Computed values

Formula; Space group; Functional; Bulk modulus B0 [GPa]
D019 Ti3In; P63/mmc; r²SCAN; 116
Tm5AsS4; Immm; r²SCAN; 105
GaRh₅Zr₂; P4/mmm; r²SCAN; 213
Na₂LiP₃O₉·4H₂O; P1̄; r²SCAN+rVV10; 34
SnLiSe₂; Cm; r²SCAN+rVV10; 24
Cr₃CoMg₂S₈; R3̄m; r²SCAN; 91
Al₈NiHf₂; P4/mmm; r²SCAN; 117
Ni₇Te₆O₁₈Cl₂; R3̄; r²SCAN+U; 55
Tl₄SiS₄; Cc; r²SCAN; 17
potassium methanoate; Cmcm; r²SCAN; 23
TbCr4Al8; I4/mmm; r²SCAN; 98
bis(pentafluorophenyl)tellurium; P2₁; r²SCAN+D4; 10